Task: estimate the r2SCAN+rVV10 result for a neutral Pb atom on Si's site in clean Si(001)-(2×1) with its surface layer replaced by As (2.36 nm² supercell).
Answer: bond length averaged over all bonds from a second-atomic-layer Pb atom to the host lattice 2.68 Å, average length of the Pb–host bonds in the third atomic layer, in the trough between dimer rows 2.62 Å, mean Pb–host bond length at a layer-4 site between the dimer rows 2.61 Å, mean Pb–host bond length in the fourth atomic layer (under a dimer row) 2.54 Å, average bond length between a Pb atom in the sixth atomic layer and its host neighbors 2.57 Å and mean nearest-neighbour Pb–host distance in the ninth atomic layer 2.57 Å

Q: What does ωB97M-V//r2SCAN+rVV10 give for the etch reaction LaCl3(s) + 3 Htfac(g) → La(tfac)3(g) + 3 HCl(g) (tfac = trifluoroacetylacetonate) of bulk LaCl3 in P63/m (remark: only r2SCAN+rVV10 has a lab check's verdict)?
A: The overall energy of reaction per atom etched is 2.43 eV.

Q: What does DFT-HSE06 give for substitutional rhodium on the barium site in tetragonal BaTiO3 in #99 (remark: the perfect host is probably unstable at 0 K)?
A: The r_min(Rh–O), charge state q = 0 is 1.98 Å, the off-center distance of the Rh dopant, charge state 0 is 1.43 Å, the r_min(Rh–O), charge state q = -1 is 2.06 Å and the off-center distance of the Rh dopant, charge state -1 is 1.68 Å.

Q: What does DLPNO-CCSD(T)/CBS//B3LYP-D4 plus ωB97M-V/SMD solvation give for the process SiF2(NHSiH3)2 + H2O2 → SiH3(NH2) + SiF2(OOH)(NHSiH3) in the aqueous phase (1 M in pure H2O, no dissociation, no explicit solvent waters) (remark: checked against only a few measurements)?
A: The free-energy change ΔG from reactants to products at 25 °C is -2.1 kJ/mol.

Task: estimate the DFT-HSE06 result for N on O's site near the interface of amorphous HfO2 on amorphous InGa3Zn2O8 (6.4 Å into the amorphous InGa3Zn2O8 from interface 1, at a site bonded to 2 Ga + 1 In, Fermi level at the VBM of amorphous InGa3Zn2O8, against N2 molecules and O2 molecules) (remark: one site in one model; not checked against measurements).
Answer: formation energy (q = +1) 2.82 eV, formation energy (q = 0) 4.44 eV and formation energy (q = -1) 6.19 eV

Q: What does r2SCAN+rVV10//rev-vdW-DF2 give for RuH2(PF3)4 adsorbed on Ru(0001) already carrying 10.1 H adatoms per square nanometre (supercell area of 1.59 nm²) (remark: the same calculation in rev-vdW-DF2 missed its lab check on clean surfaces; an adsorbed state may be short-lived; it may split as it lands; the search may have missed a lower arrangement of the layer; it binds differently on the clean surface)?
A: The weakening of adsorption relative to the clean surface (positive if weaker) is 0.33 eV.

Q: What does optB88-vdW//rev-vdW-DF2 give for the loss of one Br atom from adsorbed MoBr4 to the Mo(110) surface, leaving MoBr3* and Br*, at an oxygen precoverage of 10.7 atoms per nm² (supercell area of 1.12 nm²) (remark: the same calculation in rev-vdW-DF2 missed its lab check on clean surfaces' barriers; the layer has a lower arrangement that the search missed; the layer rearranges into a higher form than its reference, and a lower one may exist; the clean surface's value is doubtful)?
A: The transition-state destabilisation relative to the clean surface, both energies referenced to the gas (positive = less stable) is 3.36 eV.

Task: estimate the optB88-vdW//rev-vdW-DF2 result for adsorbed CH3NH on θ-CuAl2(101) with mixed Al/Cu termination (remark: the same calculation in rev-vdW-DF2 missed its lab check).
Answer: formation energy taking CH4(g), NH3(g) and H2(g) as reference states -0.11 eV